First-principles data

Compound; Symmetry; Case; Functional; Remark; Substitution energy [eV]
W3MoS8; Pmm2; P substituting for S (site 2 of 4), 1 in 16; SevenNet-0+D3(BJ) (machine-learned potential); -; 1.03
zinc-blende InSb; F-43m; Si substituting for In, 1 in 16; PBE+D3(BJ); doubtful: it includes the strain energy of another functional's geometry; 0.97
NbMoN₂; P6̄m2, No. 187; Sb_Mo defect, 1 out of 9; MACE-MPA-0 (machine-learned potential); -; 4.67
TiWTaC₃; I4mm, No. 107; Zr_Ta defect, 1 out of 5; DFT (PBE); -; -0.33
Mg₂PtSi; P6₃/mmc, No. 194; Ni_Pt defect, 1 out of 8; MACE-MPA-0 (machine-learned potential); -; 1.42
Ga₄Al₄P₅As₃; Cm, No. 8; Sn_P defect (site 2 of 5), 1 out of 10; DFT (LDA); doubtful: it includes the strain energy of another functional's geometry; 2.31
ordered Sc₀.₅In₀.₅N; R3̄m, No. 166; Ge_N defect, +1.2% biaxial strain in the (0001) plane (cubic {111}), 1 in 14 substituted; DFT (PBEsol); -; 5.13
Nb₂WVO₈; P2/m, No. 10; F_O defect (next to 2 Nb and 1 W), 1 out of 16; DFT (LDA); -; 0.45
AuSn₂In₂; C2, No. 5; Ag_Au defect (site 1 of 2), 1 out of 6; DFT (r2SCAN); -; 0.65
NbMoCN; P3m1, No. 156; W_Nb defect, 1 out of 9; DFT (PBE); -; 0.78
W₃S₅Se; Cm, No. 8; Nb_W defect (next to 5 S and 1 Se), 1 out of 9; PBE+D3(BJ); -; -0.85
Co₄NiSi₁₀; P1̄, No. 2; Ir_Co defect (site 2 of 2), 1 out of 8; DFT (PBE); -; 0.12
In; I4/mmm; Pb substituting for In, 1 in 27; PET-OMat-S (machine-learned potential); doubtful: it relaxed to a cell whose proportions differ from the given one's by over 8%; 0.06
TiAu₂; I4/mmm, No. 139; Zr_Ti defect, 1 out of 9; DFT (r2SCAN); doubtful: it includes the strain energy of another functional's geometry; -0.44
HfZrTiN₃; C2, No. 5; B_N defect (site 2 of 3), 1 out of 15; SevenNet-l3i5 (machine-learned potential); -; 2.01
cubic perovskite CaNiH₃; -; Pb_Ca defect, 1 out of 8; DFT (r2SCAN); doubtful: it includes the strain energy of another functional's geometry; 3.51